Q: What does GGA-PBEsol give for Sn2Pb3Si3 (space group Cm)?
A: The mean atomic volume is 30.4 A^3/atom.